## copper (Fm-3m, #225), cleavage along a (111) plane doped with Sn at Cu sites, 4.52 Sn per nm² or 1 per 4 primitive cells of the plane, neutral cell, cut between atomic planes 2.06 Å apart
r²SCAN results
rigid separation energy in the large-separation limit: 2.266 J/m²

## indium metal (I4/mmm, #139), cleavage along the (001) plane, body-centred tetragonal structure, cut between atomic planes 2.52 Å apart
r²SCAN results
remark: in r2SCAN the structure is unstable, or nearly so, even before it's strained
unrelaxed separation energy at an opening displacement of 0.15 Å: 0.015 J/m²
unrelaxed separation energy at an opening displacement of 0.3 Å: 0.058 J/m²
unrelaxed separation energy at an opening displacement of 0.45 Å: 0.108 J/m²
unrelaxed separation energy at an opening displacement of 0.6 Å: 0.162 J/m²
unrelaxed separation energy at an opening displacement of 0.65 Å: 0.181 J/m²
unrelaxed separation energy at an opening displacement of 0.8 Å: 0.235 J/m²

## aluminium (Fm-3m, #225), cleavage along a (111) plane decorated with O interstitials, 3.63 O per nm² or 1 per 4 primitive cells of the plane, neutral cell, cut between atomic planes 2.30 Å apart
r²SCAN results
unrelaxed separation energy at an opening displacement of 0.25 Å: 0.148 J/m²
unrelaxed separation energy at an opening displacement of 0.36 Å: 0.259 J/m²
unrelaxed separation energy at an opening displacement of 0.45 Å: 0.352 J/m²
unrelaxed separation energy at an opening displacement of 0.65 Å: 0.538 J/m²
unrelaxed separation energy at an opening displacement of 0.9 Å: 0.722 J/m²
unrelaxed separation energy at an opening displacement of 1.4 Å: 0.973 J/m²

## elemental silicon (Fd-3m, #227), cleavage along a (111) plane doped with Ge at Si sites, 1.95 Ge per nm² or 1 per 4 primitive cells of the plane, neutral cell, cut between atomic planes 2.36 Å apart
r²SCAN results
unrelaxed separation energy at an opening displacement of 0.25 Å: 0.248 J/m²
unrelaxed separation energy at an opening displacement of 0.45 Å: 0.638 J/m²
unrelaxed separation energy at an opening displacement of 0.6 Å: 0.963 J/m²
unrelaxed separation energy at an opening displacement of 0.65 Å: 1.073 J/m²
unrelaxed separation energy at an opening displacement of 0.9 Å: 1.602 J/m²
unrelaxed separation energy at an opening displacement of 1.4 Å: 2.477 J/m²

## cobalt metal (P63/mmc, #194), cleavage along a (0001) plane doped with Zn at Co sites, 4.78 Zn per nm² or 1 per 4 primitive cells of the plane, neutral cell, cut between atomic planes 1.98 Å apart
GGA-PBEsol results
unrelaxed separation energy at an opening displacement of 2.2 Å: 4.315 J/m²
rigid separation energy in the large-separation limit: 4.638 J/m²

## magnesia (Fm-3m, #225), cleavage along the (311) plane, cut between atomic planes 0.63 Å apart, with O outermost on one side and Mg on the other
r²SCAN results
unrelaxed separation energy at an opening displacement of 1.4 Å: 4.939 J/m²
unrelaxed separation energy at an opening displacement of 1.9 Å: 6.432 J/m²
unrelaxed separation energy at an opening displacement of 2.6 Å: 7.355 J/m²
unrelaxed separation energy at an opening displacement of 3.6 Å: 7.797 J/m²

## BaF2 (Fm-3m), cleavage on the (211) plane, fluorite-type structure, cut between atomic planes 1.26 Å apart, with Ba and F outermost on both sides
r²SCAN results
unrelaxed separation energy at an opening displacement of 0.15 Å: 0.038 J/m²
unrelaxed separation energy at an opening displacement of 0.3 Å: 0.129 J/m²
unrelaxed separation energy at an opening displacement of 0.45 Å: 0.250 J/m²
unrelaxed separation energy at an opening displacement of 0.6 Å: 0.384 J/m²
unrelaxed separation energy at an opening displacement of 0.67 Å: 0.449 J/m²
unrelaxed separation energy at an opening displacement of 0.8 Å: 0.568 J/m²

## ruthenium metal (P63/mmc, #194), cleavage along a (0001) plane doped with Si at Ru sites, 3.95 Si per nm² or 1 per 4 primitive cells of the plane, neutral cell, cut between atomic planes 2.13 Å apart
r²SCAN results
unrelaxed separation energy at an opening displacement of 0.25 Å: 0.455 J/m²
unrelaxed separation energy at an opening displacement of 0.45 Å: 1.146 J/m²
unrelaxed separation energy at an opening displacement of 0.65 Å: 1.864 J/m²
unrelaxed separation energy at an opening displacement of 0.9 Å: 2.675 J/m²
unrelaxed separation energy at an opening displacement of 1.4 Å: 3.860 J/m²
unrelaxed separation energy at an opening displacement of 2.2 Å: 4.763 J/m²